Calculated properties

Au3Nd3Sb4 (110) [I-43d, #220] by r2SCAN+rVV10 (remark: 4f levels left out) → ionisation energy 4.65 eV
Cr3Si-type triniobium aluminide by DFT (r2SCAN) → ρ 7.29 g/cc, cohesive energy per atom 5.95 eV/atom, DOS at the Fermi level 1.647 per eV per atom; vs experimental value: density = 7.3 g/cm³ (A15)
Ba2OTe [P4/nmm, #129] by the study of doping limits (r2SCAN+rVV10, against HSE06's band edges) → n-type dopability limit below the conduction-band minimum (CBM) -1.078 eV, p-type doping limit relative to the valence band maximum 0.26 eV
GaZn2Co4Ge [R-3m, #166] by DFT (r2SCAN) → net spin moment 0.00 μB per atom
cadmium tetraphosphide (CdP4) [P21/c, #14] by hybrid DFT (HSE06) → theoretical VBM–CBM gap 0.95 eV; vs experimental value: band gap = 1.0 eV (monoclinic)
Rb4BiAsI10O30 [C2] by r2SCANh → net spin moment 0.00 μB per atom
alpha-BiLi (201) by DFT (r2SCAN) → E_vac − EF 3.73 eV
CdAg2SiTe3Se [Cm, #8] by DFT (r2SCAN) → net spin moment 0.00 μB per atom
Ca2Pd2Sb [Fdd2], (120) surface by DFT (r2SCAN) → surface formation energy 0.83 J/m²
double perovskite MoYBa2O6 (100) by DFT (r2SCAN) → surface formation energy 1.06 J/m²
Ga3Cu11 [Amm2, #38] by DFT (r2SCAN) → net spin moment 0.00 μB per atom
GaMg2PN4 [Pmn21, #31] by r2SCAN+rVV10 → conduction-band density of states effective mass 0.33 m₀, valence-band DOS effective mass 3.49 m₀, minimum CB to CB+1 separation ΔE_min around the CBM 1.36 eV, lightest principal electron mass 0.24 m₀, electron effective mass in the heaviest direction 0.45 m₀, magnitude of the exchange splitting of the conduction band edge 0.00 eV
RuMgO4 [P2/c, #13] by r2SCAN+rVV10 → atomic volume 10.6 Å³ per atom
NiCoSi4 [P4/mmm, #123], C interstitial by DFT (r2SCAN) → C binding energy (one added atom) -3.93 eV, V(host + one C atom) − V(host) 11.9 Å³, net spin moment change of the simulation cell after inserting one carbon atom 0.69 Bohr magnetons
BiNaO2 [C2/c, #15] by hybrid DFT (HSE06) → net spin moment 0.00 μB per atom
Ba3Zr2O7 [I4/mmm], (101) surface by r2SCAN+rVV10 (remark: may be polar) → surface formation energy 1.57 J/m²
AgLuBa2O4 [P4/mmm, #123] by DFT (r2SCAN) → atomic volume 19.5 Å³ per atom
MnNiLiO4 [Imma, #74] by DFT (r2SCAN) → ρ 4.62 g/cc, cohesive energy per atom 4.78 eV/atom
Na2Hf3Te6 [C2/m], (001) surface by r2SCAN+rVV10 → surface formation energy 0.38 J/m²
VMnNaO4 [Pnma, #62] by r2SCAN+U → E_form -2.33 eV/atom
Sr11CaLu24O48 [Imm2] by DFT (r2SCAN) → net spin moment 0.00 μB per atom
barium digermanate (BaGe2O5) [Cmce, #64] by hybrid DFT (HSE06) → atomic volume 12.3 Å³ per atom
Ga2MgGeN4 [Pmn21, #31], face: (1 0 0) by a search for surface states (r2SCAN) → theoretical energy range of the band gap covered by surface states 0.43 eV, theoretical intrusion of filled surface bands into the bulk gap 0.23 eV, theoretical intrusion of empty surface bands into the bulk gap 0.20 eV
Lu3Si4 (100) [Immm, #71] by DFT (r2SCAN) → E_vac − EF 3.69 eV
Hf5Sc5Si6 [Amm2, #38] by DFT (r2SCAN) → atomic volume 19.0 Å³ per atom
CoCd7Hg24Se32 [Cm, #8] by r2SCAN+rVV10 → bulk elastic modulus 53 GPa
V3CaO6 [P42/nmc, #137] by DFT (r2SCAN) → ρ 4.66 g/cc, E_compound − E_competing phases 37 meV/atom, cohesive energy per atom 6.12 eV/atom, DOS at the Fermi level 0.34 per eV per atom
MgBr2 [R-3m], (0001) surface by r2SCAN+rVV10 → surface formation energy 0.10 J/m²
Mg2GeN2 (001) [P42/mbc, #135] by DFT (PBEsol) → ionisation energy 4.02 eV
chromium arsenide (CrAs) [P63/mmc, #194], (11-24) surface by DFT (r2SCAN) → E_vac − EF 4.59 eV
α-Ta5Si3 [I4/mcm] by DFT (PBEsol) → bulk elastic modulus 224 GPa
Ca2Ge3O8 [C2/m, #12] by DFT (r2SCAN) → ρ 4.67 g/cc, E_compound − E_competing phases 15 meV/atom, cohesive energy per atom 5.30 eV/atom